DFT results

According to r2SCAN, NiMoTi2 in P4/mmm (remark: metallic, and in good metals electrons carry most of the heat) has an electronic thermal conductivity by Wiedemann Franz at 300 K of 25 W/(m K), a bulk over shear modulus of 2.46, a longitudinal sound speed of 6.17 km/s, a transverse sound speed of 3.17 km/s, a mean sound speed of 3.55 km/s, a Debye temperature of 433 K and a minimum lattice thermal conductivity of 1.2 W/(m K).

At the r2SCAN+rVV10 level, SrPtBr4 in I-4m2 shows an electrons per atom (filled shells, Pt 5d) of 8.8, a band centre from the valence band top (filled shells, Pt 5d) of -1.75 eV, an electrons per atom (filled shells, Br 4p) of 5.5 and a band centre from the valence band top (filled shells, Br 4p) of -2.60 eV.

According to r2SCAN+U shifted to the HSE06 gap, UK3O4 in P2/c has a refractive index at long wavelengths of 1.77, an electronic permittivity of 3.15, a refractive index at 589 nm of 1.81, a birefringence at long wavelengths of 0.075, a birefringence at 589 nm of 0.081 and a Abbe number of 36.

According to r2SCAN, Ni3S in C2/m has a shear modulus of 50.6 GPa, a Young's modulus of 137 GPa, a Poisson ratio of 0.35, a density of 7.38 g/cm³, a hydrostatic bulk modulus of 150 GPa and a universal anisotropy index of 0.62.

According to r2SCAN, Ti4CrS8 in C2/m has an elastic constant (C44) of 62.1 GPa, an elastic constant (C55) of 41.4 GPa, an elastic constant (C66) of 42.6 GPa, an elastic constant (C15) of -0.4 GPa, an elastic constant (C25) of -8.2 GPa and an elastic constant (C35) of 5.1 GPa.

At the r2SCAN+rVV10 level, RbBeCl3 in Cmc21 shows a nearest neighbours (Be–Cl) of 1.98 Å and a nearest neighbours (Rb–Cl) of 3.34 Å.

According to r2SCAN, TaZr3Hf2N6 in C2/m has a resistivity times mean free path along worst axis of 8.59 ×10⁻¹⁶ Ω m².

According to r2SCAN+rVV10, Pt2La2Te in I4/mmm has a states at the Fermi level per eV per atom of its element (La 5d) of 0.84, a states at the Fermi level per eV per atom of its element (La 4f) of 0.039, a states at the Fermi level per eV per atom of its element (Pt 5d) of 0.15, a states at the Fermi level per eV per atom of its element (Te 5s) of 0.006 and a states at the Fermi level per eV per atom of its element (Te 5p) of 0.067.